Computed values

BiSI (bismuth thioiodide) (Pnma), (010) slab, film thickness 6.2 Å / r2SCAN meta-GGA / ionisation energy 5.83 eV; vs experiment: BiSI (Pnma): ionisation energy = 6.1 eV (approximate; BiOI contamination observed on sample surface)
AgInTe2 (silver indium ditelluride) (R3m), (11-20) slab, film thickness 7.0 Å / DFT-LDA / ionisation energy 5.18 eV